Calculated properties

When a Ge atom (bonded to 3 Si at 2.38 to 2.41 Å and 1 Ge at 2.43 Å; 4.8 Å from the defect's centre; 6.2 Å into the Si0.75Ge0.25 from the interface) at interstitial H (charge -1; 8.7 Å into the Si0.75Ge0.25 from the interface) in a stack of SiO<sub>2</sub> on Si<sub>0.75</sub>Ge<sub>0.25</sub>(001) biaxially strained to the Si lattice constant is calculated with HSE06 ΔSCF (remark: atoms' shifts narrowly missed their lab check; one small model of the interface; the alloy is an ordered stand-in), the core-level Ge 2p binding-energy shift (relative to the mean line inside the Si0.75Ge0.25 without the defect) is -0.35 eV. When a Ge atom (bonded to 1 Si at 2.42 Å and 2 Ge at 2.48 to 2.53 Å; 2.0 Å from the defect's centre; 1.8 Å into the Si0.5Ge0.5 from the interface) at a Si vacancy (charge -2; 0.7 Å into the Si0.5Ge0.5 from the interface) in a stack of pseudomorphic Si0.5Ge0.5 on Si(001) is calculated with HSE06 ΔSCF (remark: atoms' shifts narrowly missed their lab check; one small model of the interface; not converged with the cell's size), the core-level Ge 2p binding-energy shift (relative to the same atom without the defect) is -1.06 eV. We ran PBEsol ΔSCF on r2SCAN geometries on a substitutional Bi dopant complexed with a substitutional Bi dopant in Ge (germanium) (at the measured lattice, charge 0, atom: Ge with 3 Ge at 2.42 to 2.48 Å and 1 Bi at 2.66 Å, 2.7 Å from the defect) (remark: such values missed their lab check; one k-point can split like atoms by about 0.3 eV) and found that its core-level Ge 2p binding-energy shift (relative to the perfect crystal) is -0.17 eV. We ran r2SCAN ΔSCF on a Ge-for-Zr substitution complexed with a Ge-for-Zr substitution in monoclinic zirconia (space group P2<sub>1</sub>/c) (charge 0, atom: Ge with 6 O at 1.87 to 2.28 Å, part of the defect) (remark: such values missed their lab check) and found that its core-level Ge 2p binding-energy shift (relative to Ge on Zr's site at charge 0) is -0.10 eV, its initial-state part of the Ge 2p shift (relative to Ge on Zr's site at charge 0) is -0.12 eV and its final-state (screening) part of the Ge 2p shift (relative to Ge on Zr's site at charge 0) is 0.02 eV. When a Ge atom (bonded to 4 Si at 2.39 to 2.40 Å; 3.8 Å from the defect's centre; 6.2 Å into the Si0.75Ge0.25 from the other interface) at a Ge vacancy (charge 0; 7.6 Å into the Si0.75Ge0.25 from the interface) in a stack of pseudomorphic Si0.75Ge0.25 on Si(001) is calculated with PBEsol ΔSCF on HSE06 geometries (remark: atoms' shifts narrowly missed their lab check; one small model of the interface), the core-level Ge 2p binding-energy shift (relative to the same atom without the defect) is -0.12 eV, the initial-state part of the Ge 2p shift (relative to the same atom without the defect) is -0.06 eV and the final-state (screening) part of the Ge 2p shift (relative to the same atom without the defect) is -0.06 eV. We ran PBEsol ΔSCF on r2SCAN geometries on C on N's site next to Ge on Al's site in wurtzite AlN (space group P63mc) (charge -2, atom: Ge with 1 C at 1.96 Å and 2 N at 2.06 Å, part of the defect) (remark: such values missed their lab check) and found that its core-level Ge 2p binding-energy shift (relative to Ge on Al's site at charge +1) is -3.58 eV.